DFT results

When thermal ALD of IrSi on Si-terminated IrSi(011) (axes b < a < c) from Ir(EtCp)(cod), then Si2Cl6, then H2 (doses: 10 Pa for 2 s then 100 Pa for 10 s then 100 Pa for 10 s, with 5 s purges, cod: 1,5-cyclooctadiene) is calculated with a mean-field microkinetic model on optB88-vdW//rev-vdW-DF2 (worse than guessing on published processes) (remark: this model missed its lab check; growth from the precursor alone may be false; the model has no sink for the precursor's carbon, so any that stays limits growth; no growth of IrSi; that may be false, as this functional puts deposition too far uphill), the net Ir growth per cycle (100 °C) is 0.00 atoms/nm² and the net Si growth per cycle (100 °C) is 0.00 atoms/nm².

We ran a mean-field microkinetic model on RPBE//rev-vdW-DF2 (worse than guessing on published processes) on the Ir(EtCp)(CO)2/purge/NH₃/purge cycle for thermal ALD of Ir on Ir(111) (doses: 10 Pa for 2 s then 100 Pa for 10 s, with 5 s purges) (remark: this model missed its lab check; the precursor already loosens a ligand as it lands; the model has no sink for the precursor's carbon, so any that stays limits growth; unlimited, CVD-like growth from an endless supply of gas, with solid C favoured) and found that its net Ir growth per cycle (300 °C) is 0.24 atoms/nm² and its net Ir growth per cycle (400 °C) is 5.5 atoms/nm².